Simulation summary

| Compound | Space group | System | Method | Remark | Result |
|---|---|---|---|---|---|
| AlN(0001) with 75% NH<sub>2</sub> and 25% NH<sub>3</sub> on the top-layer Al sites | - | C atom (in C5HF6O2, which has no bond to the surface; bonded to O and 2 C; one of 2 alike) of reacted hexafluoroacetylacetone (enol) (split into C5HF6O2 (with no bond to the surface) and H (on N)), coverage 1.00 per nm² | r2SCAN ΔSCF on r2SCAN+rVV10 geometries | its lab check passed, but had no case like this; the slab has an unscreened polarization field; the slab's own field lowers the top's lines by roughly 0.55 eV against the substrate's; other products may be lower | BE(C 1s) relative to E<sub>vac</sub> of the surface prior to adsorption (single-line experimental calibration) 290.92 eV |
| single cobalt adatom on the silicon (100)-(2×1) surface with one chlorine atom bonded to every dimer atom | - | - | transition-state theory on PBEsol with r2SCAN+rVV10's prefactor | the same calculation in r2SCAN+rVV10 missed its lab check on barriers; it lies within the top layers, so is no ordinary adatom; functionals disagree on its spin | single-path hopping rate in the most favourable direction at 25 °C 2e-17 s⁻¹; single-path hopping rate in the most favourable direction at 100 °C 1.9e-11 s⁻¹; single-path hopping rate in the most favourable direction at 250 °C 0.00012 s⁻¹; single-path hopping rate in the most favourable direction at 400 °C 0.75 s⁻¹ |
| HNMe2 adsorbed on hydroxylated monoclinic HfO2(001), with 7.6 bridging OH per nm² | - | coverage 0.95 per nm², intact | HSE06-D3//r2SCAN+rVV10 | not checked against measurements | adsorption energy (negative if bound) -1.16 eV |
| H<sub>2</sub> on Cp-precovered Ru(10-15) (2.4 Cp/nm²) | - | 1.69 nm² cell | optB88-vdW//rev-vdW-DF2 | the same calculation in rev-vdW-DF2 missed its lab check on clean surfaces; the search may have missed a lower arrangement of the layer | adsorption energy E<sub>ads</sub> (negative = bound) -0.48 eV |
| monoclinic ZnGaInO<sub>4</sub> | P2/m | defect pair of an O vacancy and a Zn vacancy (V<sub>O</sub>–V<sub>Zn</sub>), Ga and Zn ordered in rows, charge +1, spin 1/2, on the O site with 2 Ga and 2 Zn at a mean 1.99 Å, about C1 symmetry, nucleus: In with 6 O at 2.13 to 2.23 Å, 2.22 Å from the atom with the most spin | HSE06 hybrid DFT | the isotropic part lacks core polarization | A<sub>iso</sub>(¹¹⁵In) -164 MHz; ¹¹⁵In dipolar hyperfine coupling T (A∥ = A<sub>iso</sub> + 2T) 1.15 MHz |
| B–O bond breaking by OH⁻(aq) in the B(OH)<sub>2</sub>-OSi(OH)<sub>3</sub> cluster model of borosilicate glass | - | 3 further explicit waters, etchant at 1 mol/L, associative path | B3LYP-D4/C-PCM | this method missed its lab check | Gibbs free energy rise ΔG (25 °C, between the two barrier-defining points of ωB97M-V) 44.0 kJ/mol |
| (2×2) phase of fcc-site O on Ir(111) at 1/4 ML coverage | - | O atom (bonded to N) of intact adsorbed N2O, coverage 0.98 per nm² | r2SCAN+rVV10 | at best metastable, as a reacted form is lower | internuclear distance of the oxygen-nitrogen bond 1.18 Å; Δz above the uppermost heavy atom of the adsorbate-free surface 3.1 Å |
| gas-phase dissociation nPrCOOH → CH3CH2CHC(O)OH + H | - | parent molecule: butyric acid | PBE0-D3(BJ)//ωB97X-D3(BJ) | not checked against measurements | bond dissociation energy (BDE) at 0 K 3.78 eV |
| Cu(hfac)(cod) adsorbed on Cu(111) | - | cod: 1,5-cyclooctadiene, hfac: hexafluoroacetylacetonate | rev-vdW-DF2 | this method missed its lab check on binding energies; some starts fell apart, so it may be short-lived | G<sub>ads</sub> (harmonic), 10 Pa, 200 °C 0.37 eV; G<sub>ads</sub> (harmonic), 10 Pa, 300 °C 0.66 eV; G<sub>ads</sub> (harmonic), 10 Pa, 400 °C 0.94 eV |
| dissociation of adsorbed MoO<sub>2</sub>(C<sub>2</sub>H<sub>5</sub>)Cl into adsorbed MoO<sub>2</sub>(C<sub>2</sub>H<sub>4</sub>)Cl and H on Mo(110) | - | - | RPBE//rev-vdW-DF2 | - | forward activation barrier from the adsorbed reactant 0.80 eV |
| a-SiO<sub>2</sub> | - | reaction Si-O + CH3OH → Si-OCH3 + H-O of one molecule with one Si-O bond, at one 1.63 Å bond picked as typical, with the attacked Si bonded to 4 O, and the leaving O to 2 Si at an angle of 126° to the bond | PBE0-D3(BJ) on r2SCAN+rVV10 geometries | a learned potential made the glass | calculated HOMO–LUMO gap at Γ of the initial molecule-free cell 8.25 eV; calculated Γ-point electronic gap of the cell in the initial state (molecule in place, not yet reacted) 6.82 eV; calculated product-state energy gap of the cell at the Gamma point 7.79 eV |
| amorphous In-Ga-Zn oxide (In:Ga:Zn = 1:1:2) | - | O atom (bonded to 2 Ga and 1 Zn at 1.79 to 1.94 Å), defect-free, quenched sample 6 | HSE06 on r2SCAN geometries | such values missed their lab check; a learned potential made the glass | ¹⁷O quadrupole coupling C_Q (eQV_zz/h) 5.58 MHz |
| amorphous Si<sub>3</sub>N<sub>4</sub> with 4.3 NH<sub>2</sub> and 4.3 NH per 100 Å² of surface | - | reaction [CH3O3S]* + MoCl5 → Cl* + [CH3O3S]MoCl4 at a full inhibitor layer of methanesulfonic acid (bound by MeSO3H + NH2* → CH3SO3* + NH3; 3.4 per nm²), less one molecule per cell,, 1.16 nm² cell | optB88-vdW//r2SCAN+rVV10 | not checked against measurements; its edge-sharing tetrahedra may be unusually reactive; one patch of a glass that a learned potential made; the slab has a lower form | final-state energy with products adsorbed, relative to reactants at infinite separation -0.29 eV; reaction energy from the separated reactants to the separated products 0.51 eV |
| NiAl | Pm-3m | (210) surface, unreconstructed, vicinal to (110), second lowest-energy edge termination in PBEsol at midway chemical potentials, whose least coordinated atom is Ni with 8 neighbours, with 0.5 fewer Al atoms per period than the crystal and its terraces would have | RPBE on rescaled PBEsol geometries | not checked against measurements | surface energy σ (chemical potentials midway between the pure elements' limits) 2.0 J/m² |
| GeO<sub>2</sub>/Ge(001) (model 2) | - | O atom (bonded to 3 Ge at 1.85 to 1.95 Å; 1.9 Å from the defect's centre; 1.0 Å into the Ge from the interface) at a Ge dangling bond (backed by two O and one Ge) (charge +1; 0.2 Å into the amorphous GeO2 from the interface) in a stack | HSE06 ΔSCF | atoms' shifts narrowly missed their lab check; one small model of the interface | defect-induced shift in the O 1s binding energy of the same atom 1.56 eV |
| non-crystalline Al<sub>2</sub>O<sub>3</sub> with 7.2 surface OH groups per square nanometer | - | reaction O-H* + MoO2Cl2 → O-MoO2Cl* + HCl at a full inhibitor layer of phenol (bound by phenol + OH* → C6H5O* + H2O; 3.6 per nm²), 1.11 nm² cell | r2SCAN+rVV10 | not checked against measurements; an unconfirmed saddle; one patch of a glass that a learned potential made; the slab has a lower form | E<sub>TS</sub> − E(separated reactants) 0.33 eV; ΔE‡ (from the adsorbed state) 0.92 eV |